{"compound": "SrAg2AlSe4", "space_group": "I222", "method": "r2SCAN+rVV10", "shear modulus [GPa]": 19.2, "Young's modulus [GPa]": 51.2, "Poisson ratio": 0.34, "density [g/cm³]": 5.54, "hydrostatic bulk modulus [GPa]": 50.0, "universal anisotropy index": 0.30}
{"compound": "PbGeS3", "space_group": "P21/c", "experiment": "density 5.05 g/cm³ (monoclinic)", "method": "r2SCAN+rVV10", "shear modulus [GPa]": 17.7, "Young's modulus [GPa]": 43.6, "Poisson ratio": 0.23, "density [g/cm³]": 5.02, "hydrostatic bulk modulus [GPa]": 25.7, "universal anisotropy index": 0.69}
{"compound": "Ca8Mg2Pt", "space_group": "C2/m", "method": "r²SCAN", "shear modulus [GPa]": 10.1, "Young's modulus [GPa]": 26.5, "Poisson ratio": 0.31, "density [g/cm³]": 2.50, "hydrostatic bulk modulus [GPa]": 23.7, "universal anisotropy index": 1.0}
{"compound": "Ca3Rh3Zn", "space_group": "Cmcm", "method": "r²SCAN", "shear modulus [GPa]": 31.3, "Young's modulus [GPa]": 81.8, "Poisson ratio": 0.31, "density [g/cm³]": 5.61, "hydrostatic bulk modulus [GPa]": 70.0, "universal anisotropy index": 0.15}
{"compound": "La3Mg3Zn8", "space_group": "Immm", "method": "r²SCAN", "shear modulus [GPa]": 30.8, "Young's modulus [GPa]": 78.9, "Poisson ratio": 0.28, "density [g/cm³]": 5.72, "hydrostatic bulk modulus [GPa]": 60.1, "universal anisotropy index": 0.57}
{"compound": "BaSr3F8", "space_group": "Pm-3m", "method": "r²SCAN", "shear modulus [GPa]": 32.3, "Young's modulus [GPa]": 84.1, "Poisson ratio": 0.30, "density [g/cm³]": 4.48, "hydrostatic bulk modulus [GPa]": 70.4, "universal anisotropy index": 0.02}
{"compound": "CuZrF6·4H2O", "space_group": "P21/c", "method": "r2SCAN+rVV10", "shear modulus [GPa]": 15.7, "Young's modulus [GPa]": 38.2, "Poisson ratio": 0.21, "density [g/cm³]": 2.90, "hydrostatic bulk modulus [GPa]": 19.0, "universal anisotropy index": 2.1}
{"compound": "BaGa2Al4", "space_group": "Cmmm", "method": "r²SCAN", "shear modulus [GPa]": 37.2, "Young's modulus [GPa]": 90.0, "Poisson ratio": 0.21, "density [g/cm³]": 4.34, "hydrostatic bulk modulus [GPa]": 51.5, "universal anisotropy index": 0.58}
{"compound": "Ca3YZn4", "space_group": "P4/mmm", "method": "r²SCAN", "shear modulus [GPa]": 28.7, "Young's modulus [GPa]": 70.2, "Poisson ratio": 0.22, "density [g/cm³]": 4.08, "hydrostatic bulk modulus [GPa]": 42.1, "universal anisotropy index": 0.51}
{"compound": "PdAg2Zn6", "space_group": "P-62m", "method": "r²SCAN", "shear modulus [GPa]": 14.5, "Young's modulus [GPa]": 41.6, "Poisson ratio": 0.43, "density [g/cm³]": 8.79, "hydrostatic bulk modulus [GPa]": 104, "universal anisotropy index": 4.5}
{"compound": "Rb2Ce2S5", "space_group": "Cmce", "method": "r2SCAN+rVV10", "shear modulus [GPa]": 20.6, "Young's modulus [GPa]": 53.7, "Poisson ratio": 0.30, "density [g/cm³]": 4.29, "hydrostatic bulk modulus [GPa]": 44.8, "universal anisotropy index": 1.3}
{"compound": "SrCu2Al3", "space_group": "P6/mmm", "method": "r²SCAN", "shear modulus [GPa]": 61.8, "Young's modulus [GPa]": 149, "Poisson ratio": 0.20, "density [g/cm³]": 4.57, "hydrostatic bulk modulus [GPa]": 82.7, "universal anisotropy index": 0.07}
{"compound": "SbSeS5", "space_group": "P1", "method": "r2SCAN+rVV10", "shear modulus [GPa]": 4.7, "Young's modulus [GPa]": 12.0, "Poisson ratio": 0.28, "density [g/cm³]": 3.03, "hydrostatic bulk modulus [GPa]": 8.9, "universal anisotropy index": 3.9}
{"compound": "In2(N2H6)F8·2H2O", "space_group": "P-1", "method": "r2SCAN+rVV10", "shear modulus [GPa]": 21.6, "Young's modulus [GPa]": 57.1, "Poisson ratio": 0.32, "density [g/cm³]": 3.40, "hydrostatic bulk modulus [GPa]": 47.3, "universal anisotropy index": 1.5}
{"compound": "C14H20N2O", "space_group": "P-1", "method": "r2SCAN+rVV10", "shear modulus [GPa]": 5.8, "Young's modulus [GPa]": 15.2, "Poisson ratio": 0.30, "density [g/cm³]": 1.37, "hydrostatic bulk modulus [GPa]": 12.0, "universal anisotropy index": 1.9}
{"compound": "Ca2Au2In", "space_group": "Immm", "method": "r²SCAN", "shear modulus [GPa]": 22.0, "Young's modulus [GPa]": 58.7, "Poisson ratio": 0.33, "density [g/cm³]": 7.94, "hydrostatic bulk modulus [GPa]": 56.3, "universal anisotropy index": 1.2}